First-principles data

* KInZrS4 (P2_1/m, No. 11): r2SCAN meta-GGA E_form -1.44 eV per atom
* RbK2SmV2O8 (P-3m1, No. 164): r2SCAN+rVV10 E_form -2.81 eV per atom
* ScBe2C2 (P-3m1, No. 164): the learned potential PET-MAD energy of the lowest-lying other structure found minus that of the crystal (machine-learning interatomic potential at its own optimised geometries) 50 meV/atom
* CsKNaSb (R3m, No. 160): BEEF-vdW volume per atom 43.2 Å³/atom